{"formula": "reaction Cu(C2H5)* → Cu* + C2H5* on Al/Cu-terminated θ-CuAl2(101)", "xc": "rev-vdW-DF2", "Cu-C bond length in the transition state (breaking bond) [Å]": 2.78, "magnitude of the TS imaginary frequency with the slab atoms held fixed [cm-1]": 37, "Q_ads^TS (Bader, net) [e]": -1.54, "ZPE correction to the forward barrier [eV]": -0.01}